Calculated properties

CCSD(T)//ωB97X-D3(BJ) predicts that the gas-phase dissociative electron attachment e⁻ + SiH(OMe)3 → Si(OMe)3 + H⁻ (remark: not checked against measurements) has a minimum energy thermochemically required for the reaction at 0 K of 3.43 eV.

ωB97M-V//ωB97X-D3(BJ) predicts that TaCl$_{3}$⁻ formation by electron attachment to gas-phase TaCl$_{4}$ with loss of a neutral chlorine atom (remark: not checked against measurements; a ground state's spin is unsure) has a minimum energy thermochemically required for the reaction at 0 K of 3.00 eV.

ωB97M-V//ωB97X-D3(BJ) predicts that the gas-phase electron collision with CF$_{3}$OCF=CF$_{2}$ that yields a singly charged atomic fluorine cation, neutral CF$_{2}$OCFCF$_{2}$ and 2 free electrons (parent molecule: perfluoro(methyl vinyl ether)) has a minimum energy thermochemically required for the reaction at 0 K of 22.93 eV.

PBE0-D3(BJ)//ωB97X-D3(BJ) gives the gas-phase dissociative electron attachment e⁻ + ZrCpH3 → ZrH3 + Cp⁻ (remark: not checked against measurements) a minimum energy thermochemically required for the reaction at 0 K of 2.89 eV.

ωB97M-V//ωB97X-D3(BJ) gives the gas-phase dissociative electron attachment e⁻ + HNEtMe → CH3NHCHCH3⁻ + H (parent molecule: ethylmethylamine) (remark: not checked against measurements) a minimum energy thermochemically required for the reaction at 0 K of 4.26 eV.

B2GP-PLYP-D3(BJ)//ωB97X-D3(BJ) gives the gas-phase dissociative electron attachment e⁻ + Si(OMe)2(OEt) → Si(OMe)2 + OEt⁻ (remark: not checked against measurements) a minimum energy thermochemically required for the reaction at 0 K of 1.23 eV.

B2GP-PLYP-D3(BJ)//ωB97X-D3(BJ) gives the gas-phase dissociative electron attachment e⁻ + Li(MeCp) → Li⁻ + MeCp (remark: not checked against measurements) a minimum energy thermochemically required for the reaction at 0 K of 3.06 eV.

ωB97M-V//ωB97X-D3(BJ) gives the gas-phase dissociative ionization e⁻ + TeO(OH) → Te(OH) + O⁺ + 2 e⁻ (remark: not checked against measurements) a minimum energy thermochemically required for the reaction at 0 K of 17.48 eV.

PBE0-D3(BJ)//ωB97X-D3(BJ) predicts that the gas-phase dissociative ionization e⁻ + GaF3(SMe2) → GaF3 + Me2S⁺ + 2 e⁻ (remark: not checked against measurements) has a minimum energy thermochemically required for the reaction at 0 K of 9.80 eV.

PBE0-D3(BJ)//ωB97X-D3(BJ) predicts that the gas-phase DI channel e⁻ + CF$_{2}$ICF$_{2}$I → 2e⁻ + CF$_{2}$ICF$_{2}$⁺ + I (parent molecule: tetrafluoro-1,2-diiodoethane) has a minimum energy thermochemically required for the reaction at 0 K of 10.52 eV.

B2GP-PLYP-D3(BJ)//ωB97X-D3(BJ) gives the gas-phase dissociative electron attachment e⁻ + SiMeEt → SiMe + C2H5⁻ (remark: not checked against measurements) a minimum energy thermochemically required for the reaction at 0 K of 3.25 eV.

CCSD(T)//ωB97X-D3(BJ) predicts that the gas-phase DI channel e⁻ + SbCl$_{2}$(NCO) → 2e⁻ + SbCl(NCO)⁺ + Cl (remark: not checked against measurements) has a minimum energy thermochemically required for the reaction at 0 K of 11.50 eV.